First-principles data

formula & symmetry & system & functional & remark & result \\
\hline
CuIn & P6₃/mmc & under uniaxial strain of +3% in the [11̄00] direction, other dimensions fixed & HSE06 & - & theoretical band gap 0.00 eV \\
Na₂SiSeO₆ & R3 & under biaxial strain of +0.75% in the (112̄0) plane & PBEsol & without LO-TO splitting & top optical phonon 750 cm⁻¹ \\